Calculated properties

crystal & symmetry & system & method & phonon frequency at which cumulative κ$_{lat}$ reaches 50% of the total [cm-1] & phonon frequency at which cumulative κ$_{lat}$ reaches 90% of the total [cm-1] \\
\hline
B$_{2}$SeS$_{2}$ & #109 & at 300 K & DFT (r2SCAN) & 62 & 249 \\